Calculated properties

Crystal	Space group	System	Functional	Remark	Result
the gas-phase reaction ZrEt(NMe2)3 → ZrEt(NMe2)2 + NMe2	-	-	PBE0-D3(BJ)	-	Zr-N bond length to the leaving ligand in the reactant 2.038 Å; total Wiberg-Mayer bond order to the leaving ligand 0.99; k_rel (relaxed force constant) of the bond undergoing dissociation 286 N/m; q_Bader(LG), reactant (LG = leaving group) -0.58 e; unrelaxed electronic dissociation energy 404 kJ mol⁻¹
amorphous HfF4	-	reaction Hf* + 4 F* + CO(g) → Hf vacancy + HfF4(CO)(g) at a top Hf atom (originally bonded to 6 F), 1.39 nm² cell	r2SCAN+rVV10	not checked against measurements; one site of one small amorphous model	ΔE_overall per atom removed 2.63 eV
Rh(cyclo[CCHCHCHCH])(ads) on rhodium (111)	-	-	RPBE//rev-vdW-DF2	the same calculation in rev-vdW-DF2 missed its lab check	formation energy referenced to solid Rh and gas-phase CH4 and H2 7.24 eV
isolated slab with 8 metal-atom layers built from bulk P21/c HfO2 in the (-101) orientation	-	O → 2 F substitution, 2 per 35 Å² on each side	r2SCAN+rVV10	not checked against measurements	average cation–F bond length for surface F coordinated to 1 cation 1.90 Å; Bader charge averaged over surface F atoms with 1 cation–F bond -0.68 e; mean cation–F bond length for 2-coordinate F at the surface 2.09 Å; ⟨q_Bader⟩ of surface F_2c -0.72 e; mean cation–F bond length for 3-coordinate F at the surface 2.24 Å; ⟨q_Bader⟩ of surface F_3c -0.78 e
the reaction chain-C6* → CCCCC* + C* on Si-terminated PtSi(011) (axes b < a < c)	-	chain-C6: a chain of bare carbon atoms	rev-vdW-DF2	not checked against measurements	reaction energy with each species adsorbed separately 1.66 eV
bare Cu(111)	-	ordered monolayer of the thiol C7H8S (R-SH → RS* + ½ H2, R = benzyl), 4.55 molecules per nm², 2 per cell	BEEF-vdW on rev-vdW-DF2 geometries	not checked against measurements	work function of the surface without the monolayer 4.99 eV
bond scission of adsorbed MoOI that gives MoO* and I* on molybdenum (110)	-	-	rev-vdW-DF2	this method puts whole depositions too far uphill	reaction energy with each species adsorbed separately 0.24 eV
the gas-phase dissociative ionization e⁻ + Me2SO → CH3S(O)CH2 + H⁺ + 2 e⁻	-	parent molecule: dimethyl sulfoxide	CCSD(T)//ωB97X-D3(BJ)	not checked against measurements	thermodynamic energy threshold E_thr at 0 K 17.92 eV
an adatom of Cl on free-standing monolayer arsenene (buckled honeycomb)	-	-	r2SCAN+rVV10	such values missed their lab check	(+/0) donor level above the valence band 0.45 eV; (+/0) donor level below the conduction band 1.47 eV; ε(+1/0) vs. vacuum -5.22 eV; (0/-) acceptor level above the valence band 1.00 eV; (0/-) acceptor level below the conduction band 0.92 eV; ε(0/-1) vs. vacuum -4.67 eV
a single Cu adatom on Ru(0001) with In in a quarter of its top layer	-	-	DFT (PBEsol)	the same calculation in r2SCAN+rVV10 missed its lab check on metal adatoms; the added element's arrangement is assumed	energy of adsorption from the free atom (negative for stable adsorption) -3.538 eV
the Σ3 (771)/(113)[1-10] asymmetric tilt grain boundary in fcc Au	-	-	r2SCAN meta-GGA	not checked against measurements	ideal work of separation referenced to relaxed pristine surfaces 1.96 J m⁻²; bulk work of separation W_sep for the same planes as the GB 2.14 J m⁻²
gas-phase ion-pair formation e⁻ + SnCl4(NCMe) → SnCl4⁻ + MeCN⁺ + e⁻	-	NCMe: acetonitrile	ωB97M-V//ωB97X-D3(BJ)	not checked against measurements	thermodynamic energy threshold E_thr at 0 K 9.73 eV
zinc-blende SiGe	F-43m	interstitial Co, an ordered alloy, in its lowest form at each charge	HSE06 hybrid DFT	not checked against measurements	trace of the relaxation volume tensor for q = +1, E_F at the VBM 5.8 Å³; charge-state +1 relaxation volume, Fermi level pinned to the conduction band edge 3.0 Å³; dE_f/dε_∥ ((001) biaxial strain, tension positive, charge state +1, E_F = E_VBM) -40 meV/%; formation energy change per unit tensile strain under [110] uniaxial stress, q = +1, E_F at the valence band maximum -19 meV/%
amorphous-phase InGaZnO4	-	Zn atom (bonded to 4 O; 3.21 Å from the defect) at an O vacancy holding one H (charge -1; as H on metal; the missing O was bonded to 3 In and 1 Zn; nearest metals Zn at 1.5 Å, Zn at 1.7 Å, Zn at 1.8 Å, Zn at 2.4 Å and Zn at 3.2 Å)	r2SCAN meta-GGA	not checked against measurements; a learned potential made the glass; metals trap two of the electrons, and in HSE06 such forms are almost never as stable as charge +1; includes a lasting rearrangement of the glass; without the cell's charged background, about 0.2 eV higher per unit of positive charge; with the core hole its sign may differ	initial-state ΔBE(Zn 1s) vs. the Zn mean in the defect-free film -0.34 eV; defect-induced initial-state shift in the Zn 1s binding energy of the same atom 0.17 eV
bixbyite Dy2O3	-	Zn interstitial defect (Zn_i)	r2SCAN with HSE06 band edges	a lower state may be missing; a charge may not be stable; the host's gap may be too narrow; 4f levels left out	(-/2-) double acceptor level above the valence band 5.26 eV; (-/2-) double acceptor level below the conduction band 0.20 eV
amorphous In-Zn-O with In:Zn = 1:2	-	H atom (neighbours Zn at 1.66 Å (which has 3 O), In at 2.18 Å (5 O); nearest O at 2.35 and 2.47 Å) with the most spin in its sphere at interstitial H (charge 0; as H on metal; nearest metals Zn at 1.7 Å, In at 2.2 Å, Zn at 2.3 Å, Zn at 2.7 Å and In at 3.2 Å)	HSE06 on r2SCAN geometries	a learned potential made the glass; the structure isn't a minimum in HSE06; this form is never the stable one in HSE06	A_iso(¹H) 912 MHz; smallest-magnitude principal value of the ¹H hyperfine tensor 910 MHz; ¹H hyperfine interaction along the principal axis of second-strongest coupling 912 MHz; principal ¹H hyperfine coupling constant of greatest magnitude 914 MHz